First-principles data

crystal; symmetry; theory; remark; formation energy referenced to the R3 phases of SrS2O6 and SrTe2O6 [meV per atom]
SrTeSO6; R3; HSE06+D3; doubtful: the cell and its end members may not have kept one structure; 233.5